Calculated properties

Calculations on a surface Co atom (bonded to 9 Co, and to S of the adsorbate; 0.1 Å above the adsorbate-free surface's top heavy atom; one of 2 alike) beside intact adsorbed PhSH on bare Co(0001) slab (1.19 nm⁻² coverage) with PBEsol ΔSCF on r²SCAN+rVV10 geometries (remark: its lab check passed, but had no case like this; its calibration, in a metal, may not carry over; at best metastable, as a reacted form is lower; about the mean of a spin-split line) yield a Co 2p3/2 core-level binding energy relative to EF (calibrated against one experimental peak) of 778.22 eV.